Simulation summary

bilayer of α-In2Se3-type Ga2Se3 (fourfold side down) with its upper layer shifted 5/6 of the cell's long diagonal from AbBcA AbBcA stacking, sites lettered from the bottom, anions in capitals, AbBcA BcCaB is at 1/3 | r²SCAN+rVV10 (remark: not checked against measurements) | energy relative to AbBcA BcCaB stacking 43.88 meV per unit cell | interlayer distance between facing atomic planes 3.564 Å | dipole potential step (upper vacuum relative to lower vacuum) -2472.8 mV
isolated Cs⁰–W⁰ atom pair, zero of energy at infinitely separated atoms, lowest electronic state obtained | scalar-relativistic CCSD(T) (remark: not checked against measurements; lacks spin-orbit coupling, which matters here) | two-body interaction energy at 2 Å separation 5.504 eV | two-body interaction energy at 2.2 Å separation 2.033 eV | two-body interaction energy at 2.4 Å separation 0.417 eV
Rh [No. 225], Ru substituting for Rh at the (111) coherent twin boundary | r2SCAN (remark: this method missed its lab check) | Δγ per 1% of sites (dilute random solution estimate) -3.1 mJ/m²
gas-phase silyl group transfer between ZrCl4 and SiHCl3 producing Zr(SiCl3)Cl3 and HCl | transition-state theory with Eckart tunneling on PW6B95-D3(BJ)//ωB97X-D3(BJ) (remark: not checked against measurements) | decadic logarithm of the reaction rate constant in cm³ per molecule per second at 100 °C in the high-pressure limit -40.0 | decadic logarithm of the reaction rate constant in cm³ per molecule per second at 200 °C in the high-pressure limit -34.6 | decadic logarithm of the reaction rate constant in cm³ per molecule per second at 300 °C in the high-pressure limit -31.0 | decadic logarithm of the reaction rate constant in cm³ per molecule per second at 400 °C in the high-pressure limit -28.5
Zn in place of one Si atom in the top plane of the Mo/Si-terminated tetragonal MoSi2(110) surface | RPBE on rescaled rev-vdW-DF2 geometries (remark: the same calculation in rev-vdW-DF2 missed its lab check on pure metals) | substitution energy of Zn for Si relative to bulk Zn and bulk Si 0.24 eV | E_seg (vs. equivalent site 4.5 Å deep, negative when this site is preferred) -0.98 eV
reaction Ni(iPr-amd)2(g) → Ni(s) + 2 CH3CH(CH3)NCHCH3(g) + 2 CH3CN(g) + C2H4(g) + H2(g), iPr-amd: N,N'-diisopropylacetamidinate | optB88-vdW//rev-vdW-DF2 (remark: this method missed its lab check, putting depositions too far uphill) | ΔE_elec of reaction 3.19 eV | ΔG at 200 °C with each gas at 1 bar -1.43 eV | ΔG at 300 °C with each gas at 1 bar -2.26 eV | ΔG at 400 °C with each gas at 1 bar -3.09 eV
H2S adsorbed on the Mo(110)(2×1)-O surface with O in threefold hollows at 1/2 ML, coverage 0.89 per nm², reacted: split into SH (on Mo) and H (on Mo), 1 S-H bond opened | RPBE (remark: not checked against measurements; other products may be lower) | reactive adsorption energy E_ads vs. gas-phase adsorbate (more negative = stronger binding) -1.04 eV
monoclinic ZrO2 [No. 14], Zr-site Cu (CuZr), lowest-energy configuration for each charge state | r2SCAN (remark: the supercell may bias an open shell's anisotropy; not checked against measurements) | min eig(Pij), elastic dipole tensor, q = -2, EF − E_VBM = 0 (positive for expansion) -2.2 eV | P2 (principal elastic dipole components ordered P1 ≤ P2 ≤ P3, positive = expansive), q = -2, EF = E_VBM 2.4 eV | P1 in the -2 charge state for EF = Ev (elastic dipole principal values ordered P1 ≥ P2 ≥ P3, positive for dilatation of the crystal) 6.6 eV
fcc Ir(111) / Ti-terminated C49 TiSi2(010) junction, listed bottom to top, common cell with 12:6 surface unit cells, peak strain 2.1%, successive crystals' close-packed directions rotated 14° | PBEsol + spin-orbit coupling + Landauer transport (remark: the same calculation in r2SCAN missed its lab check on sharp joins of pure metals; an idealized interface; may not be converged) | RA 6.99 fΩ m² | mean electron reflectivity seen from the lower Ir 94.2 % | mean R for electrons entering the interface from the upper TiSi2 53.4 % | Landauer conductance per unit area 0.1056 ×10¹⁵ S/m²
aqueous half-reaction [RuF4(H2O)2] + e⁻ ⇌ [RuF4(H2O)2]⁻ | r²SCAN-D4/SMD//B3LYP-D4 with 12 explicit outer waters (remark: the method's mean absolute error on like measurements is 0.30 V) | standard potential E° vs. SHE 0.36 V
aqueous conversion of [MoO3(H3SiO4)2(H2O)]²⁻ (distorted octahedral, singlet, ligand bound by 2 O, protonated at O ×6) to [MoO2(H3SiO4)2(OH)2]²⁻ (octahedral, singlet, ligand bound by 2 O, protonated at O ×6), balanced by liquid water; ligand, in any protonation state: silicate | PBE0-D3(BJ)/SMD//B3LYP-D4 with no outer waters (remark: not checked against measurements) | Gibbs energy change under standard-state conditions at 25 °C 11.2 kJ/mol
an extra La atom in hydrogenated amorphous silicon nitride (SiN:H) with 20% H, charge +3, Fermi level at mid-gap, mean over cells' lowest sites | r²SCAN+rVV10 on r²SCAN geometries (remark: not checked against measurements; the glass is a bond-switching model; the guest binds to a flaw of the glass in some cells) | solution energy relative to bulk La -0.77 eV | solution energy relative to an isolated La atom -4.98 eV
SrTiO3 (perovskite, 8 f.u.) with 1 Zn-for-Ti and 2 Nb-for-Ti substitutions, lowest-energy configuration found, zero stress, space group P4, pseudocubic axes a ≤ b ≤ c, single-domain response at 0 K and constant strain | LDA (remark: the same calculation in r2SCAN+rVV10 missed its lab check; a very soft mode makes the permittivity uncertain along one axis; functionals give different space groups; the cell is polar, so this may be a frozen ferroelectric's response; omits the quantum motion that keeps real SrTiO3 non-polar) | minimum eigenvalue of the total (electronic + ionic) dielectric tensor 73.8 | second-largest principal static dielectric constant 361 | largest principal zero-frequency dielectric constant 361
amorphous InGaZnO4 (cooled at 3 K/ps), Zn atom (bonded to 4 O; to 5 O without the defect; 2.57 Å from the defect) at interstitial H (charge -1; as a hydroxyl; nearest metals Ga at 2.3 Å, Zn at 2.5 Å, Zn at 2.6 Å, In at 3.0 Å and Zn at 3.1 Å) | LAK on r²SCAN geometries (remark: such values missed their lab check; a learned potential made the glass; it may ionize in a larger cell; metals trap two of the electrons, and in HSE06 such forms are almost never as stable as charge +1) | ⁶⁷Zn NQCC (C_Q) 20.5 MHz
gaseous Rh(CH3)Cl2 | r²SCAN-D4//ωB97X-D3(BJ) | singlet energy relative to the triplet 26.4 kJ/mol
the gas-phase reaction BBr3 + HF → BFBr2 + HBr | ωB97M-V//PBE0-D3(BJ) (remark: not checked against measurements; the barrier from the reactants' complex may be much higher) | ΔH^‡ at 298 K for one step, referenced to isolated reactants 51.3 kJ/mol | apparent Gibbs free energy barrier of the single step at 298 K and 1 bar, relative to infinitely separated reactants 91 kJ/mol | apparent Gibbs free energy barrier of the single step at 500 K and 1 bar, relative to infinitely separated reactants 119 kJ/mol | apparent Gibbs free energy barrier of the single step at 700 K and 1 bar, relative to infinitely separated reactants 147 kJ/mol
hydroxylated MgO(111) with a bridging OH surface density of 13.1 per nm², reaction OH* + EtSH → SEt* + H2O (surface group's replacement), 0.91 nm² supercell | HSE06-D3(BJ)//r²SCAN+rVV10 (remark: not checked against measurements; the product isn't quite the equation's) | net reaction energy including product desorption, from separated reactants to separated products 0.49 eV
a vacancy of O at the 180° domain wall on (100) in polar orthorhombic (Pca21) Hf0.5Zr0.5O2, with the tetragonal pattern reversed and the polar layers in register, cations ordered in planes that alternate along c, charge 0, defect at (0.25, 0.75, 0.25) of the non-polar parent's cell, 3-fold O site, one defect per 51 Å² of wall, wall moving with oxygen crossing the cation plane | PBEsol on r²SCAN+rVV10 geometries (remark: not checked against measurements) | Eb of the pristine domain wall (same wall area) 0.116 eV
beta-Si3N4 [P63/m], interstitial K, in the lowest form on its migration path | PBEsol (remark: not checked against measurements) | relaxation volume in charge state +1 with the Fermi level at the valence band maximum 5.3 Å3 | relaxation volume for q = +1, EF at the CBM 7.4 Å3
aq. HO2⁻ oxidation of SiH(GeH3)2-GeH3 (Si-Ge bond, cluster model for SiGe), 3 extra explicit H2O, [etchant] = 1 M, multistep oxidation pathway | r²SCAN-D4/SMD//B3LYP-D4 (remark: this method missed its lab check; the change with temperature is unreliable; ωB97M-V's barriers for Ge and SiGe are far above those from measured etch rates) | log₁₀(k_TST/s⁻¹) per bond (80 °C, [etchant] = 1 M) 6.2
HfZrO4 [Pc], Al on Hf's site next to a vacancy of O, polar orthorhombic phase, Hf and Zr in alternate (001) planes, charge 0, spin 1/2, on the O site with 2 Hf and 2 Zr at a mean 2.19 Å, about C1 symmetry, nucleus: Zr with 6 O at 2.03 to 2.26 Å, 3.52 Å from the atom with the most spin | PBEsol on HSE06 geometries (remark: not checked against measurements) | ⁹¹Zr quadrupole coupling constant CQ -51.5 MHz
vapor-phase conversion of Ru(C6H6) into RuH(C6H6)Cl via HCl oxidative addition | ωB97X-D3(BJ) (ωB97X-V for some structures) | entropy of reaction at 298 K and 1 bar -131.8 J/(mol K) | ΔZPVE from reactants to products 11.6 kJ/mol
thermal ALD of Ir on Ir(111) using sequential pulses of Ir(Me-amd)(CO)2, NH3 and H2, doses: 10 Pa for 2 s then 100 Pa for 10 s then 100 Pa for 10 s, with 5 s purges, Me-amd: N,N'-dimethylacetamidinate | a mean-field microkinetic model on optB88-vdW//rev-vdW-DF2 (worse than guessing on published processes) (remark: this model missed its lab check; the model has no sink for the precursor's carbon, so any that stays limits growth; no growth of Ir, with solid C favoured; that may be false, as this functional puts deposition too far uphill; not yet steady) | net Ir GPC at 100 °C 0.058 atoms/nm²
atomic N adsorbed on bare wurtzite ZnO(10-10), θ = 0.75 nm⁻² | ωB97M-V//r²SCAN+rVV10 (remark: not checked against measurements; a bond of the surface opens) | adsorption energy, negative when adsorption is favourable -1.66 eV | E_ads (vs. ½ N2) 3.35 eV
extra Al atom in PSG with P:Si = 1:8, charge state q = 0, lowest-energy site per supercell, averaged over supercells | HSE06 on r²SCAN geometries (remark: not checked against measurements; the glass is a bond-switching model; charge or spin leaves the guest in some cells) | solution energy relative to an isolated Al atom -4.66 eV
AlF3/α-AlF3(01-12) with one AlF3 unit added, reaction Al* + F* + HCOOH(g) → Al(HCOO)* + HF(g) at the added Al atom (originally bonded to 5 F), 1.92 nm² supercell | HSE06-D3(BJ)//r²SCAN+rVV10 (remark: not checked against measurements; a state may be metastable) | reaction energy of the ligand's uptake -0.24 eV
free-standing h-BN monolayer with an C adatom | rev-vdW-DF2 (remark: such values missed their lab check) | (+/0) donor level above the valence band 0.12 eV | vacuum-referenced (+1/0) charge transition level -5.85 eV | acceptor ionization energy (0/−) 2.52 eV | vacuum-referenced (0/-1) charge transition level -3.45 eV | (−/2−) double acceptor level above the valence band 4.68 eV | vacuum-referenced (-1/-2) charge transition level -1.29 eV
amorphous HfO2 with 6.7×10¹⁴ OH/cm², reaction C2H5S* → C2H4 + S* + H* at a full inhibitor layer of ethanethiol (bound by EtSH + OH* → C2H5S* + H2O; 3.3 per nm²), surface cell area 1.19 nm² | rev-vdW-DF2//r²SCAN+rVV10 (remark: r2SCAN+rVV10 missed its lab check on layers' densities and losses; one patch of a glass that a learned potential made; the reference surface relaxed to a lower form) | kinetic barrier 1.96 eV | energy change of reaction, with the products still adsorbed 1.31 eV | ΔE_rxn (separated products) 1.68 eV | byproduct desorption energy, E_des 0.37 eV
wurtzite AlN with Ca on 16.7% of the cation sites and Ti on 16.7% of the cation sites, stress-free, one quasi-random Al32Ca8Ti8N48 cell, lowest unconstrained path found for polarization reversal in 48 formula units | LDA (remark: not checked against measurements) | transition-state energy for polarization switching, relative to the initial polar state 57.6 meV per formula unit
Si0.5Ge0.5(100)-(2×1) with one Cl per dimer atom, etch step (*Ge)(*GeCl)(*Si)SiCl + Cl2(g) → (*Ge)(*GeCl)SiCl2 + *SiCl (Cl2 breaking the Si-Si back bond), 1.22 nm² supercell | r²SCAN+rVV10 (remark: not checked against measurements; one random arrangement of the alloy) | adsorption energy of the unreacted molecule (negative = exothermic) -0.21 eV | ΔE_rxn (separated reactants → product) -1.87 eV
ZnS [No. 186], shear displacement of 1/3[-12-10] across the (10-10) slip plane, slip between atomic layers separated by 2.20 Å | PBEsol on r²SCAN geometries (remark: not checked against measurements) | unstable stacking energy, atoms relaxed only perpendicular to the fault plane 911 mJ/m²
amorphous Al2SiO5, one H2O molecule, at one cell's bottleneck, in a ring of 6 Al, 3 Si and 9 O atoms, centred 1.45 Å from the nearest atom of the undisturbed glass, closest contact H to O 1.65 Å | r²SCAN on r²SCAN+rVV10 geometries (remark: not checked against measurements; a learned potential made the glass; bonds of the glass change; for the intact gas, which may also react with the glass; one of the path's saddles is unconfirmed, so the barrier may be too low; a lower path may be missing) | activation energy for permeation, from the gas phase to the top of the easiest path through the glass 1.05 eV | ETS − E_min for diffusion (TS: highest point of the easiest path through the glass, min: lowest-energy site) 2.05 eV